Computed values

compound; system; method; remark; vertical ionization energy [eV]; adiabatic ionization energy [eV]; vertical electron affinity [eV]; adiabatic electron affinity [eV]; anion vertical detachment energy [eV]
gaseous GeMe(OH); name: hydroxo(methyl)germanium; ωB97M-V//ωB97X-D3(BJ); not checked against measurements; 8.76; 8.44; 0.06; 0.23; 0.31
gaseous SnH2Ph; name: dihydrido(phenyl)tin; PBE0-D3(BJ)//ωB97X-D3(BJ); not checked against measurements; 7.44; 6.72; 1.34; 1.93; 2.41